crystal & space group & case & observed & method & result \\
\hline
PdSnTe4 & C2/m, monoclinic & - & - & rVV10 & near-Fermi-level density of states (DOS, window half-width ≈ 0.2 eV) 0.382 states/eV per atom; VRH shear modulus G 11.72 GPa; Hill Young's modulus E_H 32.14 GPa; ν_VRH 0.371 \\
Ni2PtSc & P4/mmm, tetragonal & under 10 GPa & - & SCAN & near-Fermi-level density of states (DOS, window half-width ≈ 0.2 eV) 0.525 states/eV per atom; Fermi-surface average of v_F 3.197 10⁵ m/s; DOS spin polarization near E_F -66.96 %; largest atomic spin magnetic moment 0.408 μ_B \\
Ge3Si2Sr3Zn & P-62m, hexagonal & - & - & revTPSS & near-Fermi-level density of states (DOS, window half-width ≈ 0.2 eV) 0.376 states/eV per atom \\
NTi & - & (111) in-plane biaxial strain of -2.4% & unstrained NTi (Fm-3m): plasma energy = 7 eV & GGA-PBEsol & near-Fermi-level density of states (DOS, window half-width ≈ 0.2 eV) 0.385 states/eV per atom; Fermi-surface average of v_F 7.473 10⁵ m/s; Drude ħω_p (rms average over x, y and z) 8.111 eV; basal-plane Drude plasma energy ħω_p 8.215 eV; Drude plasma energy ħω_p along the c axis 7.898 eV; direction-averaged ρλ 5.838 10⁻¹⁶ Ω m² \\